DFT results

crystal  system  method  remark  (+5/+3) charge transition level above the VBM of amorphous ZrO₂ [eV]  (+4/+3) charge transition level above the VBM of amorphous ZrO₂ [eV]  (+3/+2) charge transition level above the VBM of amorphous ZrO₂ [eV]
V_O complex with 2 N replacing 2 neighboring O, near the a-ZrO₂/a-Al₂O₃ interface  0.1 Å into the a-Al₂O₃ from interface 1  HISS  one site in one model; involves a charge at which two N have bonded as N2 or its anion; a nearby site is lower; a lower state of another sort isn't counted; includes a wider rearrangement of the stack; the same calculation in HSE06 missed its lab check  2.65  2.58  2.91